DFT results

1 ML H(fcc)/Ru(0001), N atom (bonded to 2 C and Si) of intact adsorbed SiH3(NMe2), coverage 0.99 per nm² by RPBE ΔSCF on r2SCAN+rVV10 geometries (remark: not checked against measurements) -> core-level N 1s binding-energy shift (relative to N bonded to 2 C and Si in gaseous SiH3(NMe2), after adding the adsorbate-free surface's work function) -0.91 eV
missing Ga atom near the Al2O3/Ga-terminated GaAs(001) interface, 3.2 Å into the GaAs from interface 1, the upper cation-terminated (001) face of GaAs against Al2O3, at a site bonded to 4 As by r2SCAN (remark: one site in one model; a metastable level in HSE06; includes a wider rearrangement of the stack; not converged with the cell's size; the same calculation in HSE06 missed its lab check) -> ε(0/-1) − E_VBM, GaAs 0.69 eV, ε(-1/-2) − E_VBM, GaAs 0.75 eV
amorphous ZrSiO4 network, one N2 molecule by r2SCAN on r2SCAN+rVV10 geometries (remark: not checked against measurements; a learned potential made the glass) -> solution energy E_sol at the lowest-energy site (gas-phase reference, negative = bound, median over 5 simulation cells) 0.50 eV
AlN (wurtzite), Sr content 4.17% and Hf content 4.17% of cation sites, stress-free, one quasi-random Al44Sr2Hf2N48 cell, uniform polarization reversal through the layered hexagonal structure by r2SCAN (remark: the same calculation in r2SCAN+rVV10 missed its lab check; real films switch at far lower fields) -> forward-switching intrinsic E_c, from the steepest gradient of the energy–polarization path 29.9 MV/cm, backward intrinsic coercive field (maximum-slope estimate from the switching path) 29.7 MV/cm
an adatom of Ni on free-standing monolayer SnS (puckered) by r2SCAN+rVV10 (remark: the same atoms are lower as another defect; not checked against measurements) -> zero-charge defect formation energy, bulk fcc nickel reservoir 1.38 eV
monoclinic zirconium oxide (space group No. 14), defect pair of Sr at the Zr position and Cl at the O position (Sr_Zr–Cl_O), charge -2, spin 1/2, on the O site with 3 Zr at a mean 2.09 Å, about C1 symmetry, nucleus: Zr with 7 O at 2.06 to 2.30 Å, 3.09 Å from the atom with the most spin by HSE06 (remark: not checked against measurements) -> ⁹¹Zr quadrupole coupling constant C_Q 14.7 MHz, quadrupolar asymmetry parameter η_Q 0.69
ceria (CeO2) (space group Fm-3m), Ti on Ce's site by DD-RSH-CAM (remark: this charge state isn't settled) -> nearest-neighbour Ti–O distance, charge state +4 1.89 Å, distance of the Ti atom from the lattice site, charge +4 0.76 Å
(111) face of bare rhodium, ordered monolayer of the carboxylic acid C13H10O2 (R-COOH → RCOO* + ½ H2, R = biphenyl-4-yl), 4.02 molecules per nm², 2 per cell by optB88-vdW on rev-vdW-DF2 geometries (remark: this kind of calculation missed its lab check; such changes were mostly too negative; noisy by about 0.05 eV) -> change in work function after coating (Δφ) -1.71 eV
C2H4 on Al-terminated Ni2Al3(10-11) by r2SCAN+rVV10//rev-vdW-DF2 (remark: the same calculation in rev-vdW-DF2 missed its lab check) -> binding energy to the surface (negative if bound) -1.77 eV, E_f (vs. CH4(g), H2(g)) 0.85 eV
lone Zr ad-atom on Pt(111) by r2SCAN+rVV10 (remark: the program warned about an electronic state) -> nearest Pt neighbor distance at the minimum-energy binding site 2.45 Å, vertical adatom height in the most favourable adsorption site, referenced to the clean surface's outermost atom 1.81 Å, Bader charge at the lowest-energy site 1.64 e, magnitude of the adatom's Hirshfeld magnetic moment (spin only) at the lowest-energy site 0.00 Bohr magnetons, ΔE(hcp − fcc) -0.070 eV
cobalt monosilicide (space group No. 198), interstitial Cl atom (Cl_i), most stable site, Cl next to 2 Co and 2 Si, host Si displaced off the lattice sites by r2SCAN -> lowest of the three local vibrational mode energies of Cl (host atoms fixed) 44 meV, second-lowest of the three local vibrational mode energies of Cl (host atoms fixed) 53 meV, ħω_max of the three Cl modes (fixed host) 61 meV
indium(III) arsenide (space group No. 216), in compression along [111], other stresses relaxed by r2SCAN -> change in volume when compressed to 0.8% strain -0.4 %, change in volume when compressed to 2% strain -1.1 %, change in volume when compressed to 4% strain -2.1 %, change in volume when compressed to 6% strain -3.1 %, change in volume when compressed to 8% strain -4.1 %, change in volume when compressed to 10% strain -5.1 %
gas-phase protolysis Co(acac)2 + HI → Co(acac)I + Hacac, Hacac: acetylacetone (enol), acac: acetylacetonate by ωB97M-V//ωB97X-D3(BJ) (remark: this method missed its lab check on transition metals' reaction enthalpies) -> heat of reaction ΔH at 298 K 18.7 kJ mol⁻¹, Gibbs free energy of reaction at 100 °C and 1 bar 0.9 kJ mol⁻¹, Gibbs free energy of reaction at 200 °C and 1 bar -4.0 kJ mol⁻¹, Gibbs free energy of reaction at 300 °C and 1 bar -8.8 kJ mol⁻¹, Gibbs free energy of reaction at 400 °C and 1 bar -13.5 kJ mol⁻¹
α-AlF3(01-12) plus one AlF3 unit, reaction Al(CH3COO)* + F* + CH3COOH(g) → Al(CH3COO)2* + HF(g) at the added Al atom (originally bonded to 5 F), 1.92 nm² cell by r2SCAN+rVV10 (remark: not checked against measurements; a state may be metastable) -> ligand-uptake reaction energy -0.92 eV
clean monoclinic HfO2(001) slab, surface O atom (bonded to 2 Hf, and to Si of the adsorbate; level with the adsorbate-free surface's top heavy atom) beside intact adsorbed SiF4, coverage 0.95 per nm² by r2SCAN+rVV10 (remark: the surface is metastable, as it has a lower form; at best metastable, as a reacted form is lower; a bond of the surface opens) -> minimum O–Hf bond length 2.14 Å, longest O–Hf bond length 2.26 Å, O–Si bond length to the adsorbate 1.64 Å
the reaction Al(acac)Cl2* → Al(acac)Cl* + Cl* on Al/Cu-terminated η2-CuAl(001) (axes b < c < a), acac: acetylacetonate by r2SCAN+rVV10//rev-vdW-DF2 (remark: the same calculation in rev-vdW-DF2 missed its lab check; the saddle has no imaginary mode on a rigid slab) -> E_a from the adsorbed reactant 0.08 eV, E_a,app (from the gas-phase reactant) -2.40 eV
niobium metal (space group No. 229), in shear on (110) along [1-10], other stresses relaxed by r2SCAN -> G (small strain) 60 GPa
reaction MoO2(acac)2* → MoO2(CH3C(O)CC(CH3)O)(acac)* + H* on Mo(110) precovered with 14.3 Zn per nm², 1.75 nm² cell, acac: acetylacetonate by optB88-vdW//rev-vdW-DF2 (remark: the same calculation in rev-vdW-DF2 missed its lab check on clean surfaces' barriers; it binds differently on the clean surface) -> E_TS(covered) − E_TS(clean), both relative to the gas phase 5.44 eV
Al0.25Ga0.75N grown pseudomorphically on GaN(0001), Ga atom (bonded to 1 H at 1.84 Å and 4 N at 1.97 to 2.04 Å; bonded to the added H; 4.2 Å into the Al0.25Ga0.75N from the interface at the Ga face (0001) of GaN) at interstitial H (charge -1; 4.8 Å into the Al0.25Ga0.75N from the interface at the Ga face (0001) of GaN) in a stack by r2SCAN ΔSCF on HSE06 geometries (remark: atoms' shifts narrowly missed their lab check; one small model of the interface; the alloy is an ordered stand-in; includes this model's interface dipole) -> Ga 2p core-level shift relative to the mean binding energy inside defect-free GaN -0.58 eV
the reaction TiF4* + SiH3* → TiF3* + SiH3F* on Si/Ti-terminated C54-TiSi2(131) (axes a < b < c) by harmonic transition-state theory on optB88-vdW//rev-vdW-DF2 (remark: the same calculation in rev-vdW-DF2 missed its lab check on barriers) -> log10 of the forward rate constant in site⁻¹ s⁻¹ at 200 °C and unit coverages 1.7, log10 of the forward rate constant in site⁻¹ s⁻¹ at 300 °C and unit coverages 3.7, log10 of the forward rate constant in site⁻¹ s⁻¹ at 400 °C and unit coverages 5.2, log10 of the reverse rate constant in s⁻¹ at 300 °C, per site at unit coverages 5.3
α-cristobalite SiO2(101) with 4.9 single silanols per nm², band of the rock of CH3 bonded to N (mixed with the antisymmetric N-C stretch of CH3 bonded to N; the 2nd highest in wavenumber of 3 such; 8 modes per cell) at the reacting site before the step O-Mo(NMe2)3* → O-MoH(NMe2)2* + MeN=CH2 (earlier: Mo(NMe2)4 binds at O-H and loses NMe2 as HNMe2), 1.6 nm² cell by r2SCAN+rVV10 (remark: such values missed their lab check in r2SCAN+rVV10) -> lowest harmonic frequency in the band 1045 cm^-1, harmonic wavenumber of the highest mode in the band 1144 cm^-1, harmonic vibrational wavenumber for light polarised along the surface normal 1059 cm^-1, ω_harm (E ∥ surface) 1068 cm^-1
surface reaction Si2H6* → SiH3SiH2* + H* on silicon-terminated CoSi2(111) precovered with 0.7 iPr-dad/nm², 1.49 nm² cell, iPr-dad: 1,4-diisopropyl-1,4-diazabutadiene by rev-vdW-DF2 (remark: this method missed its lab check on clean surfaces' barriers) -> E_a from the adsorbed reactant 0.49 eV, E_a,rev (from separately adsorbed products) 1.55 eV, E_a,app (from the gas-phase reactant) 0.03 eV
SiH3N(CH3)2* ⟶ SiH2N(CH3)2* + H* on a 5.1 nm⁻² F-precovered, Si-terminated IrSi(011) surface (b < a < c), 1.57 nm² cell by optB88-vdW//rev-vdW-DF2 (remark: the same calculation in rev-vdW-DF2 missed its lab check on clean surfaces' barriers; only an estimate, as no saddle converged; the clean surface's value is doubtful) -> E_TS(covered) − E_TS(clean), both relative to the gas phase 0.38 eV
amorphous Si40C44H60 (SiC:H, [H] = 42 at.%), reaction Si-CH3 + HBr → Si-Br + CH4 of one molecule with one Si-CH3 bond, mean over 3 typical bonds by rev-vdW-DF2 on r2SCAN+rVV10 geometries (remark: barely checked against measurements; the glass is a bond-switching model; probably about 0.2 eV too low, to judge by coupled cluster on molecules) -> TS energy (relative to the isolated molecule and bare glass) 1.48 eV, ΔE‡ relative to the molecule's lowest minimum beside the bond 1.34 eV
Ti2AlC (space group No. 194), interstitial Ar diffusion, on the way Ar takes a site of Al and pushes that atom out, at the highest saddle for diffusion in three dimensions, Ar next to 3 Ti and 1 C and 3 Al, host C displaced off the lattice sites by r2SCAN -> energy ħω of the lower of the two Ar modes transverse to the diffusion path (frozen lattice) 48 meV, higher vibrational energy ħω of Ar perpendicular to the migration path (host atoms fixed) 50 meV
hydroxylated α-Al2O3(0001) surface with 15.3 bridging OH groups per nm², Al atom (in CH2Al; bonded to C, and to 3 O of the surface) of the adsorbed product of the step O-AlMe2* → O-Al(CH2)* + CH4 (earlier: AlMe3 monomer binds at O-H and loses Me as CH4), coverage 0.73 per nm² by r2SCAN ΔSCF on r2SCAN+rVV10 geometries (remark: not checked against measurements; the product may have lower forms) -> core-level shift (CLS) of Al 2p3/2 relative to aluminum coordinated to 3 C in the free AlMe3 molecule -2.68 eV, ΔE_IS(Al 2p3/2) relative to Al bonded to 3 C in gaseous AlMe3 -1.52 eV, final-state effect on the Al 2p3/2 core-level binding-energy shift relative to Al bonded to 3 C in gas-phase Al(CH3)3 -1.16 eV
initially bare Cu(111), after adding 9.1 Cl per nm², one impact of a neutral 35 eV Ar atom, incident along the normal, aimed at a point 0.1 Å from the middle of the widest gap between the top atoms, on a line that passes 0.09 Å from Cu 0.5 Å below the top and 1.39 Å from Cu 2.5 Å below the top, slab at 0 K, depths below the host's highest atom, negative above it by r2SCAN molecular dynamics (remark: one trajectory, not a mean) -> potential energy change at 38.1 fs 12.52 eV, potential energy change at 54.5 fs 8.23 eV, potential energy change at 69.4 fs 16.15 eV, potential energy change at 84.1 fs 14.75 eV, potential energy change at 98.6 fs 17.41 eV, potential energy change at 113.1 fs 19.29 eV
the gas-phase ligand exchange Rh(CH2CHCH2)3 + TiCl4 → Rh(CH2CHCH2)2Cl + Ti(CH2CHCH2)Cl3 by ωB97X-D3(BJ) -> reaction entropy ΔS_r (298 K, 1 bar) 47.2 J/(mol K), ΔZPVE from reactants to products -4.0 kJ mol⁻¹
amorphous Ga-Zn oxide (Ga:Zn = 1:5), O atom (bonded to 4 Zn; 3.17 Å from the defect) at an O vacancy holding one H (charge -1; as H on metal; the missing O was bonded to 1 Ga and 3 Zn; nearest metals Ga at 1.6 Å, Zn at 1.7 Å, Zn at 2.1 Å, Zn at 2.2 Å and Zn at 3.0 Å) by r2SCAN (remark: such values missed their lab check; a learned potential made the glass; it may ionize in a larger cell; metals trap two of the electrons, and in HSE06 such forms are almost never as stable as charge +1) -> ¹⁷O C_Q -1.94 MHz, η_Q 0.60
HfB2 (hafnium diboride) (space group P6/mmm), zinc-on-boron substitution, chemical potentials bounded by the elemental phases or spontaneous vacancy formation, competing compounds not considered by r2SCAN (remark: not checked against measurements; may not be converged with the cell's size) -> Zn impurity formation energy in the Hf-rich limit, referenced to bulk Zn 1.45 eV, Zn impurity formation energy in the B-rich limit, referenced to bulk Zn 3.05 eV
AlN (wurtzite), Ca content 8.33% and Hf content 8.33% of cation sites, (0001) film at +1% biaxial strain, one quasi-random Al40Ca4Hf4N48 cell, uniform polarization reversal through the layered hexagonal structure by r2SCAN+rVV10 (remark: not checked against measurements) -> polarization reversal barrier 297.7 meV per formula unit, energy difference between the reversed and initial states at fixed dopant positions 14.3 meV per formula unit, P_s along c (ΔP/2) 117.2 μC/cm2
freestanding (011)-oriented Hf0.5Zr0.5O2 thin film 8 cation layers thick, cut from the ferroelectric orthorhombic Pca2_1 phase, polar axis c, Hf and Zr in alternate planes, with 1 × (O replaced by N on the positive face and O replaced by F on the negative face) per 37 Å² cell by LDA on r2SCAN+rVV10 geometries (remark: not checked against measurements; the bare film is only metastable) -> energy change from the bare film (per pair of charges put on the faces, taking up HF and NH3 and giving off H2O, negative if favorable) 0.059 eV